compound & space group & case & theory & remark & result \\
\hline
tantalum (Ta) & Im-3m, cubic & in tension along [221], other stresses relaxed & RPBE & - & σ_true at 1% tensile strain 1.80 GPa; σ_true at 2.5% tensile strain 4.52 GPa; σ_true at 5% tensile strain 8.44 GPa; σ_true at 7.5% tensile strain 10.9 GPa; σ_true at 10% tensile strain 12.4 GPa; σ_true at 12.5% tensile strain 14.7 GPa \\
vacuum-separated HfO2 (001) slab containing 6 cation planes and constructed from the non-centrosymmetric orthorhombic structure (space group Pca2_1) & - & polar axis c, with 1 × (F⁻ added on the positive face and H⁺ added on the negative face) per 26 Å² cell & LDA on r2SCAN+rVV10 geometries & not checked against measurements; sensitive to the arrangement of H & difference in vacuum energy level, positively poled face minus negatively poled face -0.05 eV \\